Simulation summary

formula	space group	case	theory	remark	highest atom-resolved magnetic moment [μ_B]	lowest site magnetic moment (largest moment taken as positive) [μ_B]	Σμ_i over all atoms in the 5-atom cell [μ_B]
Co	Fm-3m	freestanding (111) thin film (t = 1 nm), 5-layer slab	r²SCAN on rescaled PBEsol geometries	a lower magnetic state may have been missed	1.91	1.86	9.44